Task: estimate the HSE result for a neutral Nb-on-Mo antisite in MoVNb2 in Fm-3m, No. 225 (32-atom cell, from the pure elements) (remark: doubtful: it includes the strain energy of another functional's geometry).
Answer: defect formation enthalpy ΔH_f 0.4 eV

Task: estimate the r²SCAN result for the (311) surface of CaF2 in Fm-3m (16.3 Å film).
Answer: conduction band minimum below the vacuum level 1.1 eV

Q: What does r²SCAN give for a neutral As vacancy defect in Cu3Fr3As2 in R-3m, No. 166 (32-atom cell)?
A: The total spin magnetic moment of the cell is 1 μB and the largest single-site spin moment (m_max) is 0.052 μB.

Q: What does r²SCAN give for KGaH2 in Cmcm?
A: The a-axis length is 5.386 angstrom, the b is 11.81 angstrom, the cell parameter along the c axis is 4.522 angstrom, the mass density is 2.559 g/cc, the mean nearest-neighbour distance is 1.902 angstrom and the shortest interatomic distance is 1.639 angstrom.